DFT results

Hf3ZrO4S2Te2 in P1 / DFT (LDA) / average distance from Hf to its 3 nearest neighbors 2.083 Å
Hf7TaC5 in Cm / DFT-PBEsol / average distance from Hf to its 3 nearest neighbors 2.258 Å / average distance from Ta to its 3 nearest neighbors 2.177 Å